Computed values

| crystal | space group | case | theory | remark | result |
|---|---|---|---|---|---|
| Ba2Zn4Bi3P | C222 | +3% (001) biaxial strain | HSE06 | - | theoretical band gap 0.00 eV |
| RhPt2Sn | P4/mmm | uniaxial ε_[110] = +2.4%, ε⊥ = 0 | HSE06 | without LO-TO splitting | top optical phonon 199 cm⁻¹ |
| Ge3Si | P-3m1 | - | PET-OMat-S (machine-learned potential) | - | energy of formation 0.02 eV per atom |
| IrNiGe2 | Pmc21 | - | PBEsol | - | density of states within about 0.2 eV of the Fermi level 0.312 states/eV per atom; shear modulus (Hill average) 74.89 GPa; Young's modulus (Hill average) 196.3 GPa; Poisson's ratio (Hill average) 0.311; longitudinal speed of sound in a polycrystal 4.866 km/s; transverse speed of sound in a polycrystal 2.550 km/s |
| WRu3 | P4/mmm | - | LDA | doubtful | mean Fermi velocity 4.618 10⁵ m/s |
| MgHgZn2Se4 | P3m1 | - | HSE06 | - | theoretical smallest direct gap 1.331 eV |
| InGaSbP | P4/nmm | fixed InGaSbAs cell | PBEsol | - | lowest optical phonon at the zone centre (negative if imaginary) 28.16 cm⁻¹ |
| Zr3AlC | Pm-3m | - | HISS | - | lowest optical phonon at the zone centre (negative if imaginary) 165.8 cm⁻¹ |
| Ba3In2O6 | I4/mmm | +4.5% [110]/[001] shear strain | HSE06 | - | mean distance to the nearest neighbour 2.243 Å; shortest distance from Ba to its first shell of neighbours 2.558 Å; longest distance from Ba to its first shell of neighbours 2.811 Å |
| tetragonal molybdenum(IV) oxide | - | +3.6% [110]/[001] shear strain | TM | - | density of states within about 0.2 eV of the Fermi level 0.233 states/eV per atom; spin polarisation near the Fermi level 93.04 %; largest spin moment on one atom 1.812 μB; energy relative to the unstrained cell 4.383 meV/atom; shear stress 3.367 GPa |
| SrRh3Sn2 | P6mm | - | LDA | doubtful: it includes the strain energy of another functional's geometry | energy of formation -0.56 eV per atom |
| alpha-titanium | P63/mmc | +2.4% (10-10) biaxial strain | PBEsol | - | density of states within about 0.2 eV of the Fermi level 1.208 states/eV per atom; mean Fermi velocity 2.593 10⁵ m/s; energy relative to the unstrained cell 12.10 meV/atom; mean in-plane stress, positive in tension 4.444 GPa |
| In3Sn | Pm-3m | - | WC | - | mean Fermi velocity 9.847 10⁵ m/s |
| WAl3 | Pm-3m | fixed TiAl3 cell | PBEsol | - | lowest optical phonon at the zone centre (negative if imaginary) 176.9 cm⁻¹ |
| Cs2SnClBr5 | I4mm | - | LDA | - | energy of formation -1.61 eV per atom |
| Si3GeC6 | Cm | under biaxial strain of +1.5% in the (100) plane, other dimensions fixed | PET-MAD-S 1.6 (machine-learned potential) | - | energy relative to the unstrained cell 7.667 meV/atom; mean in-plane stress, positive in tension 7.800 GPa |